DFT results

crystal & symmetry & case & method & atomic volume [Å³ per atom] \\
\hline
ordered ZnSn$_{0.5}$Ge$_{0.5}$O$_3$ & R3, rhombohedral & - & rigid-ion Morse (force field) & 10 \\
TiTa$_2$NbN$_4$ & R3m, rhombohedral & 2 GPa & PET-MAD-S 1.6 (machine-learned potential) & 10 \\
Mg$_2$TiSiO$_6$ & R3, rhombohedral & - & rigid-ion Morse (force field) & 10 \\
MoCu & R$\bar{3}$m, rhombohedral & - & PET-OMat-S (machine-learned potential) & 14 \\